First-principles data

* CsEu2Cl5 in I4/mcm: r2SCAN + SOC magnetocrystalline anisotropy coefficient 1.19 MJ/m³, MCA energy 0.86 meV per magnetic atom, anisotropy field 4.3 T, magnetic hardness parameter κ 1.74, upper limit of the energy product 99 kJ/m³
* Zn$_3$Ag$_6$F$_{14}$ in P3, no. 143: r2SCAN shifted to the HSE06 gap index of refraction at 589 nm 0.82